DFT results

Task: estimate the r²SCAN+rVV10 result for a surface N atom (bonded to 2 Si, and to Zr of the adsorbate; level with the adsorbate-free surface's top heavy atom; one of 2 alike) beside reacted ZrCl4 (split into Cl2Zr (on N and Si) and 2 × Cl (on Si)) on bare β-Si3N4(10-10) (coverage 0.76 per nm²) (remark: other products may be lower).
Answer: smallest bond length d(N–Si) 1.73 angstrom, length of the longest nitrogen–silicon bond 1.74 angstrom and r(N_surf–Zr_ads) 2.01 angstrom